At the r²SCAN level, F_i-Sc_Si in 4H-SiC shows a (1+/0) charge transition level above the VBM of 0.17 eV and a (0/2-) charge transition level above the VBM of 1.13 eV.

At the r²SCAN+rVV10 with HSE06 band edges level, Cl on S's site in SrY2S4 (Cmcm) (site 4c at 0 0.45 0.25) shows a (1+/0) charge transition level above the VBM of 2.22 eV and a (1+/0) charge transition level below the CBM of 0.02 eV.

According to HSE, the F_Te defect in Ag2Ga2TeSe3 (C2, #5) has a (1+/1-) charge transition level above the VBM of 1.08 eV and a (1+/1-) charge transition level below the CBM of 0.29 eV.

According to HSE, the Cl_S defect in molybdenite (MoS2) (P63/mmc, #194) (remark: further charges may be stable; The perfect crystal gains by a distortion that a defect or a carrier set off in another calculation, so it is probably unstable at 0 K, and these numbers are for the undistorted form) has a (1+/0) charge transition level above the VBM of 0.91 eV and a (1+/0) charge transition level below the CBM of 0.44 eV.